orthorhombic CaPbO$_2$ in Pmma, no. 51 was studied in DFT-PBE, where its directionally averaged hole effective mass (harmonic mean) equals 0.371 m₀, its VRH shear modulus G equals 20.83 GPa, its polycrystalline Young's modulus (Hill) equals 53.94 GPa, its Poisson's ratio (Voigt–Reuss–Hill average) equals 0.295 and its polycrystalline P-wave velocity equals 3.219 km/s.